Computed values

gamma titanium monoaluminide, Ti_Al[0], supercell of 32 atoms, under titanium-rich conditions
functional: GGA-PBE
E_f: 0.17 eV

WMoN₂ [Pmm2, orthorhombic], Cr_Mo, sublattice concentration 1/8
functional: GGA-PBEsol
lattice parameter a: 2.840 Å
b: 2.838 Å
cell length c: 4.932 Å
mean distance between the dopant and its 6 nearest neighbours: 2.172 Å
ΔV/V (per-atom volumes): -0.831 %

GaBAs₂ [R3m, rhombohedral], v_Ga[0], 28 atoms per supercell
functional: GGA-PBE
average outward displacement of the defect's nearest neighbors: -0.315 Å
maximum atomic displacement in the host lattice: 0.417 Å

Ti₅NbN₆ [P-3m1, trigonal]
functional: revPBE
average DOS within approximately ±0.4 eV of the Fermi level: 0.435 states/eV per atom

A15 niobium stannide [Pm-3n, cubic]
functional: r²SCAN
remark: doubtful
average DOS within approximately ±0.4 eV of the Fermi level: 1.023 states/eV per atom

RuIr5 [C2/m], (010) surface, 8.1 Å film
functional: LDA
work function Φ: 5.31 eV

1T-hafnium(IV) selenide [P-3m1, trigonal]
functional: PET-OMat-S+D3(BJ) (machine-learned potential)
mean atomic volume: 24.3 Å3/atom

Cu₄SbAs [P4mm, tetragonal], Cu_As[0], 24-atom cell, chemical potentials of the pure elements
functional: GGA-PBE
E_f: 0.61 eV

AlInP₂ [P-4m2, tetragonal]
functional: r²SCAN
remark: doubtful: it includes the strain energy of another functional's geometry
enthalpy of mixing ΔH_mix from the F-43m end members AlP and InP: 13.30 meV per atom

WMoSe₂Te₂ [P3m1, trigonal], Bi_Te (site 3 of 4), sublattice concentration 1/12
functional: PET-OMat-S (machine-learned potential)
remark: doubtful: it includes the strain energy of another functional's geometry
substitution energy E_sub: 1.18 eV

Ga3Nb3N8 [P-6]
functional: SevenNet-l3i5 (machine-learned potential)
C44: 31.11 GPa
Poisson's ratio (Voigt–Reuss–Hill average): 0.397
longitudinal sound velocity v_l (polycrystalline): 5.991 km s⁻¹
v_t (polycrystal): 2.476 km s⁻¹
Debye temperature from elastic constants: 338.0 K

Zr₆CN₅(100) [C2/m, monoclinic], slab thickness = 9.8 Å
functional: optB86b-vdW
remark: doubtful: it includes the strain energy of another functional's geometry
surface formation energy: 2.85 J/m2